SevenNet-0 (machine-learned potential) predicts that the (100) surface of YFe2Si2 in I4/mmm (5.9 Å thick) has an E_surf of 1.9 J m-2.
Experimentally, Cu (Fm-3m) has a mean surface energy of 1.78 J/m². GGA-PBEsol gives the (111) surface of Cu (16.4 Å thick) an E_surf of 1.6 J m-2.